Computed values

Within ωB97M-V//r2SCAN+rVV10, the reaction O-[C3H9Si]* + ZnEt2 → O-ZnEt* + [C3H9Si]Et (ZnEt2 = diethylzinc) at a full inhibitor layer of (dimethylamino)trimethylsilane (bound by SiMe3(NMe2) + H* → SiC3H9* + C2H7N; 2.5 per nm²), less one molecule per cell, on amorphous HfO2 with 6.7 OH/nm² (1.19 nm² supercell) (remark: not checked against measurements; one patch of a glass that a learned potential made) is found to have a transition-state energy (relative to the separated reactants) of 1.08 eV, an activation barrier (from the adsorbed state) of 2.12 eV, a reaction energy (from the separated reactants to the adsorbed products) of -0.29 eV and a reaction energy (from the separated reactants to the separated products) of 0.13 eV.
Within optB88-vdW//r2SCAN+rVV10, SiH3(NSi2H6) adsorbed on a full inhibitor layer of butanethiol (bound by BuSH → C4H9S* + ½ H2; 6.1 per nm²), less one molecule per cell, on bare Cu(111) (1.48 nm² cell) (remark: not checked against measurements) is found to have a molecular adsorption energy (negative if bound) of -0.65 eV.
Within optB88-vdW//r2SCAN+rVV10, the reaction [CH3S]* + Mo(CO)6 → [CH3S]Mo(CO)5* + CO at a full inhibitor layer of methanethiol (bound by MeSH → CH3S* + ½ H2; 6.2 per nm²), less one molecule per cell, on pristine TiN(100) (1.78 nm² supercell) (remark: not checked against measurements) is found to have a transition-state energy (relative to the separated reactants) of 0.97 eV, an activation barrier (from the adsorbed state) of 1.46 eV, a reaction energy (from the separated reactants to the adsorbed products) of 0.61 eV and a reaction energy (from the separated reactants to the separated products) of 0.62 eV.
Within r2SCAN+rVV10, the reaction O-H* + Hf(MeCp)2Me(OMe) → O-Hf(MeCp)2Me* + MeOH (Hf(MeCp)2Me(OMe) = methoxo(methyl)bis(methylcyclopentadienyl)hafnium) on amorphous Si2N2O with 1.7 NH2, 3.4 OH and 3.4 NH per nm² (1.18 nm² cell) (remark: one patch of a glass that a learned potential made; the slab has a lower form) is found to have a Bader charge of the reacting H atom at the transition state of 0.65 e and a Bader charge of the reacting Hf atom at the transition state of 2.27 e.
Within transition-state theory on optB88-vdW//r2SCAN+rVV10 (no better than guessing on published processes), the initial uptake of MoO2Cl2 with no inhibitor on bare Mo(110) versus chlorinated monoclinic HfO2(-111), with 2.3 terminal Cl and 6.9 bridging Cl per nm² (at 10 Pa precursor) (remark: r2SCAN+rVV10 missed its lab check on sticking probabilities; first steps on ideal surfaces, not a film's selectivity; the limits are for a further step that takes 1 s or no time; this approach missed its lab check on selectivity; uptake on Mo(110) may be too high) is found to have a lower limit of log10 of the uptake rate on Mo(110) over that on chlorinated HfO2 (250 °C) of 7.5, a lower limit of log10 of the uptake rate on Mo(110) over that on chlorinated HfO2 (400 °C) of 6.9, a lower limit of log10 of the uptake rate on Mo(110) over that on chlorinated HfO2 (550 °C) of 6.5, a upper limit of log10 of the uptake rate on Mo(110) over that on chlorinated HfO2 (250 °C) of 13.5, a upper limit of log10 of the uptake rate on Mo(110) over that on chlorinated HfO2 (400 °C) of 14.3 and a upper limit of log10 of the uptake rate on Mo(110) over that on chlorinated HfO2 (550 °C) of 14.8.
Within transition-state theory on optB88-vdW//r2SCAN+rVV10, bis(cyclopentadienyl)dimethylhafnium adsorbed on a full inhibitor layer of 3-hexyne (bound by hexyne → C6H9* + ½ H2; 3.2 per nm²), less one molecule per cell, on bare (0001) face of ruthenium (10 Pa gas pressure, 1.57 nm² cell) (remark: not checked against measurements; with estimated vibrations) is found to have a log10 of the equilibrium fractional coverage by the intact molecule, ignoring reactions (250 °C) of -7.8.
Tetrakis(ethylmethylamido)hafnium adsorbed on a full inhibitor layer of aniline (bound by aniline → C6H6N* + ½ H2; 2.7 per nm²) on bare (110) face of tungsten (10 Pa gas pressure, 1.48 nm² cell) was studied in transition-state theory on optB88-vdW//r2SCAN+rVV10 (remark: not checked against measurements; with estimated vibrations), where its log10 of the equilibrium fractional coverage by the intact molecule, ignoring reactions (250 °C) equals -5.6.
The reaction Ru(PhEt)(Et-chd) → Ru(PhEt)* + Et-chd (Ru(PhEt)(Et-chd) = (1-ethyl-1,4-cyclohexadiene)(ethylbenzene)ruthenium) on a-SiO2 (F coverage: 4.1 nm⁻²) (10 Pa gas pressure, 1.45 nm² cell) was studied in transition-state theory on HSE06-D3(BJ)//r2SCAN+rVV10 (remark: r2SCAN+rVV10 missed its lab check on sticking probabilities; a higher saddle may lie on the way; a lower path may exist; a structure isn't fully relaxed; an unconfirmed saddle; an upper limit; crowded by its periodic images; one patch of a glass that a learned potential made; the slab has a lower form), where its Arrhenius activation energy of the reaction from the adsorbed state (250 °C) equals 1.99 eV and its log10 of the rate constant of the reaction from the adsorbed state in s⁻¹ (250 °C) equals -5.3.
The reaction [C4H9S]* + Ru(tmm)(CO)3 → [C4H9S]Ru(tmm)(CO)2* + CO (Ru(tmm)(CO)3 = tricarbonyl(trimethylenemethane)ruthenium) at a full inhibitor layer of butanethiol (bound by BuSH + OH* → C4H9S* + H2O; 5.8 per nm²) on hydroxylated hexagonal La2O3(0001) (10.0 OH/nm²) (1.20 nm² supercell) was studied in rev-vdW-DF2//r2SCAN+rVV10 (remark: not checked against measurements; from a constrained structure, not a true saddle; the slab has a lower form; the surface has many forms, and lower ones may exist), where its transition-state energy (relative to the separated reactants) equals 6.12 eV and its activation barrier (from the adsorbed state) equals 6.39 eV.
Within optB88-vdW//r2SCAN+rVV10, the reaction N-H* + Cu(hfac)2 → N-Cu(hfac)* + Hhfac (Cu(hfac)2 = bis(hexafluoroacetylacetonato)copper) on NH2/NH-terminated amorphous Si3N4 (4.3 NH2/nm², 4.3 NH/nm²) (2.33 nm² supercell) (remark: r2SCAN+rVV10 missed its lab check on barriers; an unconfirmed saddle; its edge-sharing tetrahedra may be unusually reactive; one patch of a glass that a learned potential made; the saddle may be that of another motion; the slab has a lower form) is found to have a transition-state energy (relative to the separated reactants) of -0.72 eV.
Isopropoxodimethylaluminium adsorbed on disordered RuO2/Ru(0001) with 3.8 OH nm⁻², a stand-in for ruthenium's native oxide (1.57 nm² supercell) was studied in rev-vdW-DF2//r2SCAN+rVV10 (remark: not checked against measurements; a lower, reacted state exists; its electronic state is in doubt; one patch of a glass that a learned potential made; the adsorbed molecule has a nearly broken bond; the reference surface relaxed to a lower form), where its molecular adsorption energy (negative if bound) equals -2.70 eV.
Tetrakis(dimethylamido)hafnium adsorbed on a full inhibitor layer of aniline (bound by aniline → aniline*; 0.9 per nm²) on a-Al2O3 (F coverage: 7.2 nm⁻²) (1.11 nm² supercell) was studied in transition-state theory on HSE06-D3(BJ)//r2SCAN+rVV10 (remark: not checked against measurements; one patch of a glass that a learned potential made; the slab has a lower form; with estimated vibrations), where its Arrhenius activation energy of molecular desorption (250 °C) equals 1.51 eV, its log10 of the rate constant of molecular desorption in s⁻¹ (150 °C) equals 3.8, its log10 of the rate constant of molecular desorption in s⁻¹ (250 °C) equals 7.2 and its log10 of the rate constant of molecular desorption in s⁻¹ (350 °C) equals 9.5.
Within r2SCAN+rVV10, the reaction Hf(MeCp)2Me(OMe) → C14H19HfO* + H* (by C-H scission; Hf(MeCp)2Me(OMe) = methoxo(methyl)bis(methylcyclopentadienyl)hafnium) on bare (111) face of platinum (1.07 nm² supercell) (remark: its electronic state is in doubt) is found to have a Bader charge of the reacting C atom at the transition state of -0.25 e and a Bader charge of the reacting H atom at the transition state of 0.09 e.